first transition state in the aqueous cleavage of the Si-C bond of SiF3-CH3 (a cluster model of a low-k organosilicate) by acid hydrolysis with H3O⁺, 4 further explicit waters, etchant at 1 mol/L, associative path; at this point: Si-O forms and H transfer
functional: ωB97M-V/SMD//B3LYP-D4
WBI of the Si–C bond to the leaving group: 0.81
IAO partial charge of the central Si: 1.93 e
intrinsic atomic orbital (IAO) charge of the departing carbon: -0.94 e
bond order (Wiberg) of the nascent Si–O bond: 0.39

gaseous GeCl2Br, name: bromodichlorogermyl radical
functional: ωB97M-V without VV10//ωB97X-D3(BJ)
remark: not checked against measurements
electronic contribution to the mean static polarizability: 12.5 Å3

amorphous InGaZnO4 quenched at 3 K/ps, In atom (neighbours O at 2.05, 2.09, 2.18, 2.21 and 2.30 Å; nearest metal In at 3.32 Å; 5.6 Å from the defect) at an O vacancy (charge +1; the missing O was bonded to 2 In and 1 Zn; nearest metals In at 2.0 Å, In at 2.1 Å, Zn at 2.1 Å, Ga at 2.9 Å and Zn at 3.4 Å)
functional: HSE06 on r2SCAN geometries
remark: a learned potential made the glass; this form is never the stable one in HSE06
s-channel spin population in the atom's projector augmented-wave sphere: 0.005 electrons
l = 1 projected spin population in the atom's PAW augmentation sphere: 0.003 electrons
d-orbital spin population in the atom's PAW sphere: 0.001 electrons

the gas-phase dissociation Se(vinyl)Cl → Se(vinyl) + Cl
functional: ωB97M-V//ωB97X-D3(BJ)
remark: not checked against measurements
ΔE_diss(0 K): 2.53 eV

atomic Si adsorbed on Si-terminated Mo3Si(110)
functional: r2SCAN+rVV10//rev-vdW-DF2
remark: the same calculation in rev-vdW-DF2 missed its lab check
formation energy relative to SiH4(g) and H2(g): -0.52 eV

Pt(MeCp)Me3 adsorbed on hydroxylated wurtzite ZnO(10-10), with 3.0 terminal OH, 3.0 bridging OH and 3.0 H2O per nm², coverage 0.75 × 10¹⁴ cm⁻², molecular state
functional: HSE06-D3//r2SCAN+rVV10
remark: not checked against measurements
adsorption energy (negative if bound): -0.73 eV

Ru(0001), with a quarter layer of O in hcp hollows (2×2), O atom (bonded to O, and to 2 Ru of the surface) of intact adsorbed O2, coverage 0.99 per nm²
functional: r2SCAN ΔSCF on r2SCAN+rVV10 geometries
remark: not checked against measurements; at best metastable, as a reacted form is lower
oxygen 1s core-electron binding energy shift (ΔCEBE) from O bonded to 2 H in gaseous H2O, after addition of the work function of the surface without adsorbate: -3.56 eV
initial-state (IS) shift of the O 1s core-electron binding energy from that of O attached to 2 H in gaseous H2O, corrected by adding the adsorbate-free surface's work function: 2.84 eV
relaxation contribution to the O 1s chemical shift relative to O bonded to 2 H in the free H2O molecule, after addition of the adsorbate-free substrate's work function: -6.40 eV

free pair of neutral molybdenum and mercury atoms, lowest-energy state found, zero impact parameter, as a function of c.m. collision energy
functional: scalar-relativistic PBE0
remark: not checked against measurements
r_min at 1000 eV: 0.738 Å
r_min at 3000 eV: 0.539 Å

TiO2 in the anatase structure with Ti-site substitution of 2 Ge per 8 f.u., stress-free C2/m structure, single quasirandom configuration, ideal anatase frame with a ≤ b, single-domain state at fixed strain and 0 K
functional: LDA
remark: the same calculation in r2SCAN+rVV10 missed its lab check
orientationally averaged static dielectric constant: 28.7
static k-value in the a direction: 31.4
b-axis static k value: 32.8
εc(0): 21.8

dissociation step *CH2C(O)O → *CH2 + *CO2 on the (111) facet of Mo
functional: optB88-vdW//rev-vdW-DF2
remark: the same calculation in rev-vdW-DF2 missed its lab check
energy barrier for the surface reaction from the adsorbed initial state: 1.24 eV

gaseous GaFCl2, name: dichlorofluorogallium
functional: PBE0-D3(BJ)//ωB97X-D3(BJ)
ionization energy without geometry relaxation: 11.96 eV

Ti2AlC [P63/mmc, hexagonal], boron interstitial (B_i), p(B2H6) = p(H2) = 1 bar, assuming no compound formation
functional: r2SCAN+rVV10 on rescaled r2SCAN geometries
remark: not checked against measurements; beyond the dilute limit, so only a formal value
base-10 logarithm of the solid solubility of boron at 100 °C in atoms per matrix atom: 5.2
base-10 logarithm of the solid solubility of boron at 400 °C in atoms per matrix atom: 5.2
base-10 logarithm of the solid solubility of boron at 800 °C in atoms per matrix atom: 5.4

dissociation step *NCCHO → *HCO + *CN on the (111) facet of Cu
functional: harmonic transition-state theory on r2SCAN+rVV10//rev-vdW-DF2
remark: the same calculation in rev-vdW-DF2 missed its lab check on barriers
log10 of the forward rate constant in s⁻¹ at 200 °C: 5.5
log10 of the forward rate constant in s⁻¹ at 300 °C: 6.8
log10 of the forward rate constant in s⁻¹ at 400 °C: 7.7
log10 of the backward rate constant in site⁻¹ s⁻¹ at 300 °C and unit coverages: 5.6
log10 of the reaction probability per gas-surface collision at 300 °C: -0.7

clean C54-TiSi2(001), Cl atom (in Cl4Ta; bonded to Ta, and to Ti of the surface; Cl-Ta 2.53 Å, Cl-surface Ti 2.90 Å) of reacted TaCl5 (split into Cl4Ta (on Si and Ti) and Cl (on Ti)), surface concentration Γ = 0.64 nm⁻²
functional: r2SCAN ΔSCF on r2SCAN+rVV10 geometries
remark: its lab check passed, but had no case like this; the thin slab distorts; the surface is metastable, as it has a lower form; other products may be lower
Cl 2p3/2 binding energy (referenced to the Fermi level, calibrated to one measured line): 198.83 eV

gaseous La(NH2), name: amidolanthanum
functional: B2GP-PLYP-D3(BJ)//ωB97X-D3(BJ)
remark: not checked against measurements; spin-contaminated
electron affinity at the fixed neutral geometry: 0.32 eV
EA_adiab: 0.37 eV
vertical electron detachment energy of the anion: 0.44 eV

wurtzite GaN [P63mc], F on N's site, charge +1, spin 1/2, about Cs symmetry, nucleus: Ga with 3 N at 1.95 Å, with the most spin
functional: HSE06
remark: this charge is never the stable one; the isotropic part lacks core polarization
gallium-69 hyperfine parameter along the principal axis of weakest coupling: 1698 MHz
⁶⁹Ga principal hyperfine coupling constant (second largest in magnitude): 1698 MHz
gallium-69 hyperfine parameter along the principal axis of strongest coupling: 1953 MHz